Simulation summary

α-cristobalite SiO$_{2}$(101) surface with a single-silanol density of 4.9 nm⁻², reaction O-SnCl* + Sb(SiMe3)3 → O-Sn(Sb(SiMe3)2)* + SiMe3Cl (ligand swap with a co-reactant; following O-H* + SnCl2 → O-SnCl* + HCl; the grafted Sn is bonded to one O and one OH of the surface), 1.63 nm² cell
functional: transition-state theory on r2SCAN+rVV10
remark: not checked against measurements
log10 of the rate constant in s⁻¹ from the adsorbed state at 100 °C: -5.5
log10 of the rate constant in s⁻¹ from the adsorbed state at 200 °C: -1.8
log10 of the rate constant in s⁻¹ from the adsorbed state at 300 °C: 0.7
log10 of the rate constant in s⁻¹ from the adsorbed state at 400 °C: 2.4

bare Ge(100) showing the p(2×2) buckled-dimer structure, reaction H2S → SH* + H* (dissociative adsorption), 1.28 nm² cell
functional: transition-state theory on r2SCAN+rVV10
remark: this method missed its lab check on barriers
log10 of the rate constant in s⁻¹ from the adsorbed state at 100 °C: 10.5
log10 of the rate constant in s⁻¹ from the adsorbed state at 200 °C: 10.7
log10 of the rate constant in s⁻¹ from the adsorbed state at 300 °C: 10.9
log10 of the rate constant in s⁻¹ from the adsorbed state at 400 °C: 11.1

β-Si3N4(0001) with 6.0 NH2 and 6.0 NH per nm², reaction Al-N-H* + TaCl5 → Al-N-TaCl4* + HCl (next cycle's ligand exchange; following N-H* + AlMe3 → N-AlMe2* + CH4 and then N-AlMe2* + NH3 → N-AlMe(NH2)* + CH4 and then N-AlMe(NH2)* + NH3 → N-Al(NH2)2* + CH4; the grafted Al is bonded to one N and two NH2 of the surface), 1.50 nm² cell
functional: transition-state theory on r2SCAN+rVV10
remark: this method missed its lab check on barriers; a higher saddle may lie on the way; other bonds change too; the products lie above the transition state
log10 of the rate constant (s⁻¹) for reaction from the adsorbed state at 100 °C: 2.9
log10 of the rate constant (s⁻¹) for reaction from the adsorbed state at 200 °C: 5.2
log10 of the rate constant (s⁻¹) for reaction from the adsorbed state at 300 °C: 6.7
log10 of the rate constant (s⁻¹) for reaction from the adsorbed state at 400 °C: 7.7